Calculated properties

## Sc6Pd2Ga3Sn [I4mm]
r2SCAN results
density: 5.852 g/cc
mean nearest-neighbour distance: 2.881 Å
lattice parameter a: 4.623 Å
c-axis lattice parameter: 21.52 Å
average bond length from Ga to its 14 closest atoms: 3.134 Å
average bond length from Sn to its 14 closest atoms: 3.198 Å

## Y2CoIr2Rh [C2/m, no. 12]
PBEsol results
density: 12.05 g/cc
mean nearest-neighbour distance: 2.697 Å
lattice parameter a: 8.753 Å
cell parameter along the b axis: 5.291 Å
c-axis lattice parameter: 5.134 Å
conventional-cell β: 122.9 °

## YScTe4 [C2/c]
r2SCAN results
density: 5.996 g/cc
mean nearest-neighbour distance: 2.942 Å
lattice parameter a: 7.057 Å
cell parameter along the b axis: 14.29 Å
c-axis lattice parameter: 7.524 Å
conventional-cell β: 109.8 °

## SnPt2STe3Se2 [Cm, no. 8]
r²SCAN+D3(BJ) results
density: 7.983 g/cc
mean nearest-neighbour distance: 2.576 Å
lattice parameter a: 19.95 Å
cell parameter along the b axis: 3.859 Å
c-axis lattice parameter: 5.845 Å
conventional-cell β: 90.88 °